| Crystal | Symmetry | Theory | Remark | Result |
|---|---|---|---|---|
| tetragonal NaCa2SbO | P4/mmm, tetragonal | PBEsol | doubtful | static permittivity 23.7 |
| monoclinic Hg2C2P3N | P21, monoclinic | r²SCAN+rVV10 | - | density 5.069 g/cm³; mean distance to the nearest neighbour 1.732 Å; lattice constant a 6.003 Å; lattice constant b 7.253 Å; lattice constant c 8.211 Å; β of the conventional cell 102.8 ° |
| rhombohedral ScTlS2 | R-3m, rhombohedral | vdW-DF3-opt1 | without LO-TO splitting | top optical phonon 310 cm⁻¹ |
| rhombohedral tungsten trichloride (WCl3) | R-3c, rhombohedral | PBEsol | doubtful: a missing or small moment may come from starting with too little spin, or none | volume 20.4 Å³ per atom |